compound & space group & system & theory & remark & ΔE$_f$ [eV] \\
\hline
tetragonal In$_2$GaAsSb$_2$ & P-4m2 & neutral antisite indium on the arsenic sublattice, 24-site supercell, all Δμ = 0 relative to the elemental phases & DFT-PBEsol & - & 1.6 \\
BaCaZn2Ga2 & P-3m1 & neutral Zn vacancy, 24-atom cell, from the pure elements & r²SCAN-L & doubtful: it includes the strain energy of another functional's geometry & 1.2 \\
PbSb2O6-type MnSb$_2$O$_6$ & - & neutral native manganese interstitial, 27-site supercell, all Δμ = 0 relative to the elemental phases & WC & doubtful: it includes the strain energy of another functional's geometry & 0.7 \\
cubic RuScBa2O6 & Fm-3m & neutral native scandium interstitial, 30-atom cell, from the pure elements & hybrid DFT (HSE06) & not the ground state; doubtful: it includes the strain energy of another functional's geometry & -2.0 \\
trigonal InGaF$_6$ & P-31c & neutral indium vacancy defect, 48-site supercell, all Δμ = 0 relative to the elemental phases & hybrid DFT (HSE06) & doubtful: it includes the strain energy of another functional's geometry & 14.5 \\
trigonal LaAgCdP$_2$ & P3m1 & neutral cadmium vacancy defect, 45-site supercell, all Δμ = 0 relative to the elemental phases & DFT (r2SCAN) & - & 2.2 \\
ZrCu9In2 & R-3m & neutral In vacancy, 36-atom cell, from the pure elements & WC & doubtful: it includes the strain energy of another functional's geometry & 2.0 \\
SrPd2Zn & C2/m & neutral Sr vacancy (20-fold site), 36-atom cell, from the pure elements & r²SCAN+SOC & doubtful: it includes the strain energy of another functional's geometry & 1.7 \\
tetragonal Hf$_3$Ru$_2$Ir & P4/mmm & neutral antisite ruthenium on the iridium sublattice, 24-site supercell, all Δμ = 0 relative to the elemental phases & BLYP & doubtful: it includes the strain energy of another functional's geometry & 0.2 \\
trigonal La$_3$Pd$_2$CuIn$_3$ & P31m & neutral antisite copper on the indium sublattice, 27-site supercell, all Δμ = 0 relative to the elemental phases & AM05 & doubtful: it includes the strain energy of another functional's geometry & 1.4 \\
monoclinic BaMg$_{11}$Zn & C2/m & neutral barium vacancy defect, 52-site supercell, all Δμ = 0 relative to the elemental phases & MS-B86bl & doubtful: it includes the strain energy of another functional's geometry & 2.7 \\
hexagonal NpB$_2$ & P6/mmm & neutral boron vacancy defect, boron-rich, 24 atoms/cell & OFR2 & doubtful: it includes the strain energy of another functional's geometry & 3.1 \\